PbTi2SiO8 (#156) was studied in PBE, where its calculated min. direct gap equals 1.866 eV.

Mg4AsI5 (#189) was studied in SevenNet-l3i5 (machine-learned potential) (remark: without LO-TO splitting), where its highest Γ-point phonon frequency equals 284 cm-1.

C (carbon) (#227) (-3% uniaxial strain parallel to [001]) was studied in LCBOP (force field), where its lowest Γ-point phonon frequency excluding acoustic modes (imaginary reported as negative) equals 907.1 cm-1.

A two-dimensional (2D) nanosheet of MoVS4 (εyy = +2%, other strain components zero, y in-plane and ⊥ shortest lattice vector) was studied in r2SCAN, where its mean density of states in a window of roughly ±0.2 eV centred on EF equals 0.445 states/eV per atom, its elastic strain energy equals 4.091 meV per atom and its σ2D (uniaxial, tensile positive) equals 2.294 N/m.

Within r2SCAN, Ga3Al3As5Sb (#156) ((0001) plane strained biaxially by +2%) (remark: without LO-TO splitting) is found to have a highest Γ-point phonon frequency of 374 cm-1.

Within PBE, a sheet of In2SeS is found to have a calculated band-gap energy of 1.5 eV.

GaAlN2 (#8) was studied in PBE, where its shortest Ga nearest-neighbor distance equals 1.956 Å.

Within PBEsol, a two-dimensional (2D) nanosheet of VReSe2S2 (uniaxial strain εyy = +0.5%, y in-plane and ⊥ shortest lattice vector) (remark: doubtful) is found to have an EA of 4.4 eV.

CdSnO2 (P4mm) (on the lattice of MgSnO2) was studied in PBE+D3(BJ), where its calculated band-gap energy equals 0.4 eV.

As (arsenic) (#194) was studied in r2SCAN+D3(BJ), where its calculated band-gap energy equals 0.0 eV. In the lab, As (amorphous) shows a band gap of 1.18 eV (300 K).

Within optB88-vdW, InGaNSb (#160) is found to have a mean density of states in a window of roughly ±0.2 eV centred on EF of 0.223 states/eV per atom, a Voigt–Reuss–Hill shear modulus of 21.66 GPa, an E_Hill of 58.05 GPa, an elastic stiffness constant C11 of 93.61 GPa, an elastic stiffness constant C12 of 46.21 GPa and an elastic stiffness constant C13 of 39.04 GPa.

Within SevenNet-0 (machine-learned potential), GeSi4C4Sn (P3m1) is found to have a volume per atom of 13 Å³ per atom.